[DFT (PBE)] rock-salt HfC (space group Fm-3m), (001) surface, 11.6 Å film: surface formation energy = 1.73 J m⁻² [lab value: HfC (phase not stated): mean surface energy 2.13 J/m² (1723 K, multiphase equilibrium)]
[hybrid DFT (HSE06)] trigonal Cd4SSeTe2 (space group P3m1), neutral point defect V_{Se}, 32-atom host supercell: calculated width of the largest electronic gap close to EF = 1.425 eV, calculated HOMO-LUMO gap = 1.425 eV
[hybrid DFT (HSE06)] yttrium monosulphide (YS), thin (001)-oriented layer, thickness ~11 Å, La replacing the outermost Y atoms (remark: doubtful: this k-mesh is coarse for a metal): E_vac − EF = 1.78 eV
[PBEsol+D3] (11-20)-oriented hexagonal lanthanum oxysulphide surface (space group P-3m1), slab thickness = 8.0 Å: E_vac − E_CBM = 1.55 eV
[PET-OMAD-S (machine-learned potential)] TiMoN2 (space group P-6m2), (11-20) surface, 5.7 Å film: surface formation energy = 2.31 J m⁻²
[rSCAN] alpha-sodium aluminum dioxide, point defect Pb_{Al}, 1 in every 7, with +1.2% equibiaxial strain parallel to (0001) in the ordered crystal's frame: net μ_spin per cell = 1 μ_B, maximum local spin moment = 0.259 μ_B
[PET-OMat-S+D3(BJ) (machine-learned potential)] trigonal MoWS2Se2 (space group P3m1), neutral point defect V_{S} (site 4 of 4), vs. pure elements, 36 atoms/cell: defect formation enthalpy ΔHf = 3.81 eV
[DFT (LDA)] (111)-oriented L12 Pt3Mn surface (space group Pm-3m), slab thickness = 8.9 Å: mean nearest-neighbour (NN) spacing = 2.669 Å, slab thickness d between the centres of the outermost atoms = 6.667 Å, shortest nearest-neighbor distance = 2.643 Å
[HSE03] orthorhombic VReS3Te (space group Pmn21): calculated direct gap Eg,dir = 1.068 eV
[DFT (PBEsol)] (100)-oriented monoclinic Ga2AlLi3O6 surface (space group C2/m), slab thickness = 8.4 Å: E_vac − EF = 5.24 eV
[r2SCAN+D3(BJ)] (100)-oriented tetragonal Hg4CdSe5 surface (space group I-4m2), slab thickness = 4.4 Å (remark: doubtful: it includes the strain energy of another functional's geometry): surface formation energy = 0.28 J m⁻²
[rVV10] calcite-type gallium orthoborate, point defect Ge_{Ga}, 1 out of 8 (remark: doubtful: it includes the strain energy of another functional's geometry): ΔE_sub = 2.40 eV
[hybrid DFT (HSE06)] (110)-oriented zinc-blende aluminum monophosphide surface (space group F-43m), slab thickness = 13.5 Å: calculated bandgap energy = 1.80 eV [lab value: bulk AlP (F-43m): band gap 2.45 eV (300 K, indirect)]
[DFT (PBE)] (001)-oriented tetragonal Cu2Co surface (space group I4/mmm), slab thickness = 22.5 Å: surface formation energy = 1.49 J m⁻²
[DFT (r2SCAN)] Sn2SiC (space group R3m), (11-20) surface, 7.7 Å film: surface formation energy = 0.70 J m⁻²
[DFT (PBEsol)] (100)-oriented tetragonal AgSrSeF surface (space group P4/nmm), slab thickness = 6.3 Å (remark: doubtful: it includes the strain energy of another functional's geometry): surface formation energy = 0.71 J m⁻²
[DFT (PBEsol)] gallium mononitride (GaN), thin (110)-oriented layer, ≈8-Å-thick layer: ionisation energy = 5.74 eV
[DFT (PBE)] (11-20)-oriented trigonal Al2GaSb3 surface (space group P3m1), slab thickness = 8.8 Å: E_vac − E_CBM = 4.00 eV
[DFT (PBE)] WIrO4 (space group P21/c), (001) surface, 7.8 Å film: E_vac − EF = 5.34 eV
[DFT (LDA)] (010)-oriented orthorhombic NiCoAs2 surface (space group Pnnm), slab thickness = 12.5 Å: E_vac − EF = 5.14 eV
[HSE06@PBE] HfGeO4 (space group I41/a): calculated bandgap energy = 6.24 eV
[DFT (PBE)] TiSiCO6 (space group P2): E_form = -2.19 eV atom⁻¹
[DFT (PBE)] (001)-oriented B1 yttrium monoantimonide surface, slab thickness = 12.2 Å (remark: doubtful: it includes the strain energy of another functional's geometry): surface formation energy = 0.54 J m⁻²
[DFT (r2SCAN)] monoclinic Ge3SiO8 (space group C2/m), neutral point defect Si_{Ge} (site 2 of 2), 36-atom host supercell: mean outward displacement of first-shell atoms from the defect site = -0.073 Å, largest displacement of a host atom = 0.086 Å
[RPBE] (100)-oriented orthorhombic InNi2Sb surface (space group Pmn21), slab thickness = 7.6 Å: E_vac − EF = 4.09 eV
[DFT (PBEsol)] (001)-oriented tetragonal Au2Pd surface (space group I4/mmm), slab thickness = 17.8 Å (remark: doubtful: it includes the strain energy of another functional's geometry): surface formation energy = 1.31 J m⁻²
[r2SCAN+D4] (110)-oriented zinc-blende beryllium telluride surface, slab thickness = 13.9 Å: E_vac − E_CBM = 3.53 eV
[LAK] tetragonal TiGeO4 (space group I41md): calculated bandgap energy = 1.98 eV
[DFT (PBE)] (100)-oriented tetragonal MoGeSi surface (space group I4mm), slab thickness = 4.9 Å: DOS near EF (about ±0.2 eV) = 0.559 states/eV per atom
[DFT (PBE)] NaCl-type cadmium(II) selenide: aggregate compressional wave velocity VP = 3.820 km/s, vt (polycrystal) = 2.031 km/s, Debye temperature (elastic) = 235.3 K [lab value: CdSe (P63mc): longitudinal speed of sound 3.57 km/s (single crystal, low temperature, resonant Brillouin scattering), transverse speed of sound 1.54 km/s (300 K), Debye temperature 180 K]
[PET-OMat-S (machine-learned potential)] ferroelectric LiTaO3 (space group R3c): single-crystal elastic constant C44 = 89.02 GPa, Hill-averaged Poisson ratio = 0.220, aggregate compressional wave velocity VP = 5.715 km/s, vt (polycrystal) = 3.426 km/s, Debye temperature (elastic) = 510.2 K [lab value: C44 96 GPa (single crystal, 298 K, constant electric field), Poisson's ratio 0.207 (trigonal, 298 K, Hill average of single-crystal elastic constants), longitudinal speed of sound 6.2 km/s (single crystal), transverse speed of sound 3.514 km/s (trigonal, 298 K, Hill average of single-crystal elastic constants), Debye temperature 452 K (single crystal, diffraction)]
[DFT (r2SCAN)] SrSiO3 (space group Pm-3m): lattice parameter a = 3.662 Å